{"formula": "wurtzite MgS", "sg": "P6₃mc", "xc": "r²SCAN", "computed band gap [eV]": 4.15}